tantalum niobium vanadium oxide (TaNb2VO10) (Pm); PET-OMAD-S (machine-learned potential) (remark: without LO-TO splitting); highest zone-center phonon frequency: 974 cm-1
nickel manganese antimonide (NiMnSb) (I-4m2); DFT-PBEsol (remark: not the ground state); formation energy: 0.01 eV/atom
TiFe6Si6 (P6/mmm); PET-OMat-S (machine-learned potential); bulk modulus: 178 GPa
PdHg (P213); revTPSS; density of states within about 0.2 eV of the Fermi level: 0.432 states/eV per atom